First-principles data

According to DFT-r2SCAN, Sr2HfRuO6 (P4/mbm) (-1% biaxial strain in the (001) plane) has a calculated E_gap of 0.00 eV.
At the MACE-MPA-0 (machine-learned potential) level, TaNbFe₄In₂ (R3̄m, no. 166) (remark: without LO-TO splitting) shows a highest Γ-point phonon frequency of 223 cm^-1.
At the DFT-PBEsol level, InCu3O2 (R-3m) (at 5 GPa) shows a unit cell dimension a of 5.549 angstrom, a cell parameter along the c axis of 9.661 angstrom, a crystallographic density Dx of 6.526 g cm⁻³, an avg. NN distance rNN of 1.912 angstrom, a shortest O–neighbor distance in the first coordination shell of 1.826 angstrom and a largest O–ligand distance in the first coordination shell of 1.826 angstrom.
At the DFT-PBEsol level, WCr₂B₃ (Amm2, no. 38) shows a ΔEf of -0.50 eV per atom.
At the AM05 level, VNbO4 (Cmmm) (-2% biaxial strain in the (100) plane) shows a density of states N(E) averaged over approximately EF ± 0.2 eV of 0.545 states/eV per atom, a near-EF spin polarization of 81.50 % and a highest spin magnetic moment among all atomic sites of 1.451 μB.
According to PBE+D3(BJ), orthorhombic silicon(IV) sulfide (+2.4% biaxial strain in the (001) plane) has a low-frequency dielectric constant of 5.2.
At the DFT-PBE level, Cd₅S₄Se (R3m, no. 160) shows a crystallographic density Dx of 4.765 g cm⁻³, an avg. NN distance rNN of 2.578 angstrom, a unit cell dimension a of 4.231 angstrom, a cell parameter along the c axis of 51.87 angstrom and an average nearest-neighbor distance at the 4-coordinate Cd site of 2.593 angstrom.
At the DFT-PBE level, cubic caesium lead bromide shows a me* of 0.23 mₑ.
At the DFT-r2SCAN level, Ta₃AlC₂ (P6₃/mmc, no. 194) (-1% biaxial strain in the (0001) plane) shows a calculated E_gap of 0.00 eV.
At the DFT (LDA) level, LaYSb₂ (P4/mmm, no. 123) shows an elastic stiffness c33 of 165.6 GPa, an elastic stiffness c44 of 22.40 GPa, a Poisson's ratio from the Hill-averaged bulk and shear moduli of 0.261, a polycrystalline P-wave velocity of 4.222 km s⁻¹, an aggregate shear-wave velocity VS of 2.401 km s⁻¹ and a Debye temperature derived from elastic moduli of 254.3 K.
At the DFT (LDA) level, a nanosheet of plumbous iodide shows a hole effective mass (harmonic mean over directions) of 0.920 mₑ and a mean 2D Young's modulus of 14.29 N/m.
When ZnS (F-43m) is measured, the formation enthalpy is -205.98 kJ/mol, or -1.0674 eV/atom (298 K, more stable of two crystalline forms). According to PET-OMat-S+D3(BJ) (machine-learned potential), 6H-zinc monosulfide (started as P63mc (form 1)) has a ΔEf of -0.87 eV per atom.
At the r²SCAN+rVV10+SOC level, a sheet of MoSe2 (remark: without LO-TO splitting) shows a highest Γ-point phonon frequency of 356 cm^-1.
At the r²SCAN+D3(BJ) level, BiSbTe₃ (C2/m, no. 12) (C2/m order with 56% unlike pairs) (remark: doubtful: it includes the strain energy of another functional's geometry) shows a ΔEf of -0.19 eV per atom.
According to DFT-r2SCAN, Al₃InN₄ (I4/mmm, no. 139) (+1.2% uniaxial strain along [001]) has a volume of 9.6 Å3/atom.
Experimentally, unstrained Co0.25Ni0.75 (alloy, fcc, Fm-3m) has a saturation moment per atom of 0.876 μB (298 K). According to DFT-r2SCAN, CoNi₃ (R3̄m, no. 166) (+1.5% biaxial strain in the (0001) plane) has a total magnetic moment per atom of 0.99 μB/atom.
According to rev-vdW-DF2, GeSi2C3 (P3m1) has a ΔEf of 0.55 eV per atom.
According to DFT-r2SCAN, HfVO₄ (P4̄2₁m, no. 113) has a total magnetic moment per atom of 0.17 μB/atom.
At the DFT-r2SCAN level, WSnS₄ (Cmmm, no. 65) (at 3 GPa) shows a density of states N(E) averaged over approximately EF ± 0.2 eV of 0.376 states/eV per atom.
According to SCAN, Ga₂NAs (P3m1, no. 156) has a density of states N(E) averaged over approximately EF ± 0.2 eV of 0.132 states/eV per atom.
At the PBE+D3(BJ) level, AuSbS₂ (P4mm, no. 99) (+1.2% uniaxial strain along [110]) shows a density of states N(E) averaged over approximately EF ± 0.2 eV of 0.230 states/eV per atom, an average Fermi velocity of 10.48 10⁵ m/s, an energy relative to the unstrained structure of 1.233 meV/atom and an axial stress under uniaxial loading (tensile positive) of 1.540 GPa.
At the DFT-PBEsol level, TaSbO₅ (I4mm, no. 107) shows a volume of 18.6 Å3/atom.
According to BLYP, B₂AsSb (R3m, no. 160) has a me* of 0.31 mₑ.
According to HSE06@PBE, InGaAl₂Sb₄ (P4̄m2, no. 115) has a calculated direct gap Eg,dir of 0.921 eV.
According to DFT-PBEsol, Co3Cu (P-3m1) has a total magnetic moment per atom of 1.16 μB/atom.
At the MACE-MPA-0 (machine-learned potential) level, BeMg₂S₂Se (P3m1, no. 156) shows a lowest zone-centre optic mode frequency (negative when imaginary) of 46.04 cm^-1.
According to DFT-PBEsol, a nanosheet of MoSSe (+0.5% uniaxial strain in its plane, at right angles to a shortest lattice vector) (remark: doubtful) has a valence band maximum below the vacuum level of 6.06 eV.
At the rev-vdW-DF2 level, WTi₃Se₂Te₆ (P3m1, no. 156) shows a crystallographic density Dx of 6.801 g cm⁻³, an avg. NN distance rNN of 2.700 angstrom, a unit cell dimension a of 3.611 angstrom, a cell parameter along the c axis of 27.04 angstrom and an average nearest-neighbor distance at the 6-coordinate Ti site of 2.713 angstrom.
According to rev-vdW-DF2, GaBN₂ (P6̄m2, no. 187) has an elastic stiffness c33 of 27.62 GPa, an elastic stiffness c44 of 12.35 GPa and a Poisson's ratio from the Hill-averaged bulk and shear moduli of 0.364.
At the PET-OMAD-S (machine-learned potential) level, Ti₃Al₅ (P4/mmm, no. 123) shows a ΔEf of -0.39 eV per atom.
According to DFT-PBEsol, Zn2SeTe (R3m) (-1.2% biaxial strain in the (0001) plane) has a volume of 24.7 Å3/atom.
At the DFT-PBEsol level, SrMgOS (R3m) (at 8 GPa) shows a me* of 0.33 mₑ.